Calculated properties

| Crystal | Space group | System | Method | Remark | Result |
|---|---|---|---|---|---|
| Al-terminated Al3Ti(110) with P at the transition state for inward diffusion | - | between the most favorable on-surface site and the most favorable site in the first 2.15 Å below the surface, 1.4 P atoms/nm² | rev-vdW-DF2 | the saddle leads to a state with a displaced host atom | largest displacement of a host atom 0.94 Å; strain energy of the host lattice 2.56 eV |
| (2×2) adatom and rest-atom reconstruction of bare Si(111) | - | O atom (bonded to H and C) of intact adsorbed acetic acid, surface coverage 0.65 nm⁻² | HSE06 ΔSCF on r2SCAN+rVV10 geometries | not checked against measurements; the real surface's full reconstruction is left out; at best metastable, as a reacted form is lower; a bond of the surface opens | core-level O 1s binding-energy shift (relative to O bonded to H and C in gaseous AcOH) -2.50 eV |
| amorphous InGaO_x (In/Ga = 1/1) | - | O atom (bonded to 1 In and 1 Ga; to 1 In and 2 Ga without the defect; 2.92 Å from the defect) at interstitial H (charge -1; as H on metal; nearest metals Ga at 1.5 Å, Ga at 2.6 Å, Ga at 2.9 Å, In at 2.9 Å and Ga at 3.0 Å) | LAK on r2SCAN geometries | such values missed their lab check; a learned potential made the glass; usually not the lowest form at this charge; includes a lasting rearrangement of the glass; the sign means little, as η is near 1 | quadrupole coupling C_Q of ¹⁷O 4.30 MHz |
| bare a-Al2O3 surface | - | C atom (bonded to 2 H, C and Zn) of intact adsorbed ZnEt2, surface coverage 0.90 nm⁻² | r2SCAN ΔSCF on r2SCAN+rVV10 geometries | not checked against measurements; one small patch, and a learned potential made the glass; at best metastable, as a reacted form is lower; a bond of the surface opens | core-level C 1s binding-energy shift (relative to C bonded to 2 H, C and Zn in gaseous ZnEt2) -0.51 eV; initial-state part of the C 1s shift (relative to C bonded to 2 H, C and Zn in gaseous ZnEt2) 0.43 eV; final-state (screening) part of the C 1s shift (relative to C bonded to 2 H, C and Zn in gaseous ZnEt2) -0.94 eV |
| vacant O site with 2 additional H near the a-HfO2/a-SiO2 interface (model #2) | - | d_int = 1.0 Å (in a-HfO2, from interface #1) | TASK | one site in one model; the same calculation in HSE06 missed its lab check | transition level above valence band of amorphous HfO2 (+2/0) 2.59 eV |
| cubic zinc-blende ZnO with 16.7% of the cations substituted by Na and 16.7% by B | - | σ = 0, single SQS configuration, Zn32Na8B8O48 | r²SCAN | the same calculation in HSE06 missed its lab check | calculated band gap (counting any defect levels) 1.4 eV |
| unsupported (100) nanosheet comprising 8 cationic layers of t-Hf0.5Zr0.5O2 (P42/nmc) | - | orientation given in the axes of a 3.6 × 3.6 × 5.2 Å cell, Hf planes alternating with Zr planes, 1 HCl per surface, in-plane cell area 37 Å² | PBEsol on r2SCAN+rVV10 geometries | not checked against measurements | surface energy (mean of both faces, relative to the crystal and free HCl at 0 K) 0.5 J/m2; energy relative to the bulk monoclinic (P21/c) phase and free HCl at 0 K 244.3 meV per cation; energy of the crystal that it was cut from relative to the bulk monoclinic (P21/c) phase 106.7 meV per cation |
| vacuum-separated Hf0.5Zr0.5O2 (-111) slab containing 6 cation layers and constructed from the monoclinic structure (space group P21/c) | - | Hf and Zr in alternate planes, 2×1 cell, bare, doped with 2 La for Hf and 1 O vacancy per 88 Å² cell, dopants in the second cation layer | PBEsol on r2SCAN+rVV10 geometries | the same calculation in r2SCAN+rVV10 missed its lab check | segregation energy from the film's middle (negative if favorable) -0.157 eV per La |
| amorphous InGaZnO4 | - | Ga atom (bonded to 6 O; to 5 O without the defect; 3.49 Å from the defect) at an O vacancy with one H 3.5 Å away (charge -1; as H on metal; the missing O was bonded to 3 In and 1 Zn; the metals nearest to the vacant site are Zn at 1.5 Å, Zn at 1.7 Å, Zn at 1.8 Å, Zn at 2.4 Å and Zn at 3.2 Å) | r²SCAN | not checked against measurements; a learned potential made the glass; metals trap two of the electrons, and in HSE06 such forms are almost never as stable as charge +1; includes a lasting rearrangement of the glass; without the cell's charged background, about 0.2 eV higher per unit of positive charge; with the core hole its sign may differ | initial-state Ga 1s binding-energy shift (relative to its element's mean in the defect-free film) 0.27 eV; initial-state Ga 1s binding-energy shift (relative to the same atom without the defect) -0.02 eV |
| clean Cu2O(111) surface | - | surface Cu atom (bonded to H and O; 0.8 Å below the adsorbate-free surface's top heavy atom) beside reacted trisilylamine (split into H8NSi3 (on Cu and O) and H (on Cu)), surface coverage 0.81 nm⁻² | r2SCAN ΔSCF on r2SCAN+rVV10 geometries | its lab check passed, but had no case like this; another termination may be more stable; the surface is metastable, as it has a lower form; its calibration, in a metal, may not carry over; other products may be lower; less sure for a transition metal in a compound | core-level Cu 2p3/2 binding energy (from the vacuum level of the adsorbate-free surface, calibrated to one measured line) 937.52 eV |
| decomposition of SiH3N(CH3)2* to N(CH3)2* + SiH3* on PF3-covered Co/Si-terminated CoSi(100) at 4.3 PF3/nm² | - | 1.17 nm² surface supercell | RPBE//rev-vdW-DF2 | an adsorbed state may be short-lived; only an estimate, as no saddle converged | activation barrier from the adsorbed reactant 3.16 eV |
| the reaction Ir(CH2CHCH2)(CO)3* + O* → Ir(CH2CHCH)(CO)3* + OH* on Ir(111) precovered with 7.4 O per nm² | - | 1.61 nm² cell | harmonic transition-state theory on rev-vdW-DF2 | this method missed its lab check on clean surfaces' barriers; a ligand is bound by another atom than usual; an adsorbed state may be short-lived; the barrier may be far too high, as the path may not begin at the reactant's lowest pose; may be too fast, as any rise to the separated fragments isn't counted | log10 of the forward rate constant in s⁻¹ (200 °C, per site at unit coverages) -2.9; log10 of the forward rate constant in s⁻¹ (300 °C, per site at unit coverages) 0.0; log10 of the forward rate constant in s⁻¹ (400 °C, per site at unit coverages) 2.1 |
| Pd | Fm-3m | I migration by the interstitial mechanism, under 1 bar of I2, as if the solution stayed dilute and no compound formed | PBEsol + harmonic transition-state theory on rescaled r2SCAN geometries and vibrations | not checked against measurements; run without spin, though r2SCAN would give the crystal moments; the small cell strains the interstitial, raising its energy; the small cell strains the saddle, raising its energy; one saddle of the network is mostly a move of host atoms, with an assumed prefactor | log10 of the permeability in atoms/(m s) (100 °C) -50.4; log10 of the permeability in atoms/(m s) (400 °C) -19.7; log10 of the permeability in atoms/(m s) (800 °C) -5.4 |
| monoclinic hafnium(IV) oxide | - | nearest-neighbor La(Hf)–Li(i) pair, charge +1, spin 1/2, about C1 symmetry, nucleus: Hf with 7 O at 1.99 to 2.26 Å, 2.23 Å from the atom with the most spin | HSE06 | - | net spin on the atom (in its Voronoi cell) -0.013 electrons; net s spin on the atom (in its PAW sphere) -0.001 electrons; net p spin on the atom (in its PAW sphere) -0.001 electrons; net d spin on the atom (in its PAW sphere) -0.013 electrons |
| bare Ru(10-10) | - | ordered monolayer of the amine C4H11N (R-NH2 → RNH2*, R = butyl), 4.36 molecules per nm², 1 per cell | BEEF-vdW on rev-vdW-DF2 geometries | not checked against measurements | reaction energy per molecule (from the uncoated surface and the gas, negative if favourable) -1.01 eV; work function of the uncoated surface 4.96 eV |
| Si4O5N2/Si(001) interface | - | regular Si-Si bond with added O (charge 0; 0.9 Å into the Si from the interface; nearest its centre are O at 0.3 Å, Si at 1.6 Å and Si at 1.6 Å) in a stack | PBEsol on HSE06 geometries | atoms' shifts narrowly missed their lab check; one small model of the interface | initial-state O 1s binding-energy shift caused by the defect (one atom 3.2 Å from the defect's centre) -0.08 eV; initial-state Si 2p binding-energy shift caused by the defect (mean over 2 atoms 3.4 Å from the defect's centre) 0.06 eV; initial-state O 1s binding-energy shift caused by the defect (one atom 3.7 Å from the defect's centre) 0.07 eV; initial-state Si 2p binding-energy shift caused by the defect (one atom 3.8 Å from the defect's centre) -0.05 eV; initial-state Si 2p binding-energy shift caused by the defect (one atom 3.9 Å from the defect's centre) 0.07 eV; initial-state Si 2p binding-energy shift caused by the defect (one atom 4.0 Å from the defect's centre) -0.09 eV |
| Mo3Al | Pm-3n | Cr on Al's site, rich limits set by the pure elements or spontaneous vacancies, ignoring other compounds | RPBE on r2SCAN geometries | not checked against measurements | solution energy (Mo-rich, Cr from bulk Cr) 0.77 eV; solution energy (Al-rich, Cr from bulk Cr) 1.69 eV |
| V_O + N near the Al2O3/GaN(0001) interface | - | depth 1.1 Å in a-Al2O3 from interface 2 with the N face (000-1) of GaN | TASK | one site in one model; shallow levels aren't counted | stable charge with the Fermi level at the VBM of GaN 0.00 e; stable charge with the Fermi level at the CBM of GaN -1 e |
| the reaction Ru(chd)(CO)2* → Ru(chd)(CO)* + CO* on Al/Ru-terminated RuAl(110) | - | chd: 1,3-cyclohexadiene | harmonic transition-state theory on rev-vdW-DF2 | this method missed its lab check on barriers; no saddle was found on the path | log10 of the forward rate constant in s⁻¹ (200 °C) 11.8; log10 of the forward rate constant in s⁻¹ (300 °C) 12.2; log10 of the forward rate constant in s⁻¹ (400 °C) 12.4; log10 of the backward rate constant in s⁻¹ (300 °C, per site at unit coverages) 9.6 |
| the aqueous cleavage of the Hf-N bond of Hf(OH)3-NHHf(OH)3 (a cluster model of the oxidised surface of a nitride of Hf) by H2O2 (keeping its O-O bond) | - | 3 further explicit waters, etchant at 1 mol/L, a path on which the metal first binds the new group | ωB97M-V/SMD//B3LYP-D4 | this method missed its lab check; in ωB97M-V/SMD it lies below a neighboring minimum, so is no barrier from that side; includes the metal's uptake of water; the metal may hold too few waters; forms with a further bridge, which can be much lower, were left out | Gibbs energy of the second transition state relative to the separated reactants (H transfer, 25 °C) -168.1 kJ/mol; Gibbs energy of the third transition state relative to the separated reactants (H transfer, 25 °C) -194.8 kJ/mol |
| AlAs (F-43m) with Ge replacing 3.12% of the Al atoms (6.8×10²⁰ cm⁻³) | - | regularly spaced neutral dopants, constrained to the pristine r2SCAN cell, no SO coupling | HSE06 on r2SCAN geometries | not checked against measurements | share of the conduction band edge on Ge 3.7 %; spin splitting of the conduction band edge (minority minus majority) 0.029 eV |
| diamond (carbon) | - | nearest-neighbor Be(C)–N(C) pair, charge -1, atom: N with 3 C at 1.51 Å and 1 Be at 1.65 Å, part of the defect | PBEsol ΔSCF on r2SCAN geometries | such values missed their lab check; one k-point can split like atoms by about 0.3 eV | core-level N 1s binding-energy shift (relative to N on C's site at charge +1) -3.37 eV |
| third transition state in the aqueous cleavage of the Si-N bond of Si(NH2)2(OH)-NH2 (a cluster model of silicon nitride) by H3PO4 with H3O⁺ | - | 3 further explicit waters, etchant at 1 mol/L, its parts already together, associative path; at this point: Si-O forms | ωB97M-V/SMD//B3LYP-D4 | - | Si-N Wiberg bond order (bond to the leaving group) 0.54; intrinsic atomic orbital charge on the central Si 1.83 e; intrinsic atomic orbital charge on the leaving N -0.77 e; Si-O Wiberg bond order (forming bond) 0.05 |
| zinc-blende carborundum | - | point defect Co(Si), 3C polytype, charge 0, spin 1/2, about Cs symmetry, nucleus: C with 3 Si at 1.86 to 1.90 Å and 1 Co at 1.93 Å, 1.93 Å from the atom with the most spin | HSE06 | - | principal ¹³C hyperfine value (smallest in size) -19.4 MHz; principal ¹³C hyperfine value (middle in size) -27.8 MHz; principal ¹³C hyperfine value (largest in size) -63.0 MHz; core-polarization part of the isotropic ¹³C hyperfine coupling 16.7 MHz |